Simulation summary

With ωB97X-D3(BJ), we obtain for the reactant complex of the gas-phase protolysis Rh(NH2)2F4 + NH3 → Rh(NH2)3F3 + HF (quartet) a distance between the Rh and F atoms whose bond is broken in the reaction of 1.98 angstrom, a Mayer bond index of the Rh-F bond that the reaction cleaves of 0.51, a distance between the H and N atoms whose bond is broken in the reaction of 1.05 angstrom, a Mayer bond index of the H-N bond that the reaction cleaves of 0.88, a Rh–N distance (bond formed in the reaction) of 3.04 angstrom and a Mayer bond order of the new Rh–N bond made by the reaction of 0.04.